Computed values

HfO2 with a vacant four-coordinated site next to tin and scandium under Δμ(O) = −2 eV conditions / HSE06 / thermal trap depth (1st electron) 2.28 eV / relaxation energy of the first added electron 1.72 eV / U (correlation energy) -0.568 eV
Y2O3 with a vacant four-coordinated site next to titanium and magnesium under Δμ(O) = −4 eV conditions / VASP (PBEsol, Makov-Payne) / thermal trap depth (1st electron) 1.44 eV / U (correlation energy) 0.518 eV / Eb 1.88 eV
VO3 (threefold site) adjacent to Sc in ZrO2 with Δμ(O) = −1 eV / VASP (PBEsol, Makov-Payne) / thermal trap depth (1st electron) 0.700 eV / E_opt of the first trapped electron 1.59 eV / Eb 0.801 eV